First-principles data

1. gas-phase dissociative ionization e⁻ + Me2CO → CH3C(O)CH2⁺ (rearranged) + H + 2 e⁻, parent molecule: acetone: ωB97M-V//ωB97X-D3(BJ) 0 K thermochemical limit for the reaction 10.81 eV
2. CH₃F adsorbed on the clean Ru(0001) surface, molecular adsorbate, areal density 0.99 nm⁻²: r2SCAN+rVV10 shortest F-Ru bond length between adsorbate and surface 2.39 angstrom, largest change in C-F bond length on adsorption 0.030 angstrom, largest change in C-H bond length on adsorption -0.002 angstrom
3. C impurity on an interstitial site at the 35.4° Σ27 (1 4̄ 1)/(1̄1 4̄ 5) asymmetric boundary in bcc W, number 11 of 77 candidate sites, most stable first, ranked by a machine-learned force field, solute areal density 0.78 nm⁻²: RPBE (remark: not checked against measurements) energy of segregation from the most favorable bulk W site (negative for exothermic segregation) -2.25 eV
4. oxidative addition (OA) of gaseous NH₃ to gaseous Rh(acac)(CO) giving gaseous RhH(acac)(NH₂)(CO), acac: acetylacetonate: ωB97M-V//ωB97X-D3(BJ) Eckart tunnelling factor κ at 100 °C for the highest TS 1.6, Eckart tunnelling factor κ at 200 °C for the highest TS 1.3, Eckart tunnelling factor κ at 300 °C for the highest TS 1.2, Eckart tunnelling factor κ at 400 °C for the highest TS 1.2